Computed values

CeLa3O6 (R-3) | r2SCAN+U | bulk modulus: 119 GPa
Zr4C2O (C2/m) | r2SCAN meta-GGA | bulk modulus: 175 GPa
PtV11 (Immm) | r2SCAN meta-GGA | bulk modulus: 208 GPa
SrSi7N10 (Pc) | r2SCAN meta-GGA | bulk modulus: 165 GPa